Simulation summary

the reaction Co(PF2)(PF3)* → Co(PF3)* + PF2* on Al/Co-terminated CoAl(110); rev-vdW-DF2 (remark: an earlier saddle may be higher); Co–F distance in the transition state, breaking bond 2.97 Å; imaginary frequency of the transition state (magnitude, rigid slab) 44 cm-1; Bader charge on the adsorbate in the transition state (net) -0.74 e; ZPE correction to E_a,fwd -0.03 eV